[r²SCAN] Gd3ScO [Pm-3m]: site magnetic moment (max.) = 7.12 Bohr magnetons, saturation magnetisation μ_0M_s = 0.00 T, magnitude of the spin polarisation P at the Fermi energy = 0.00 %, energetic preference for ferromagnetism over the lowest-lying alternative ordering = -4 meV per magnetic atom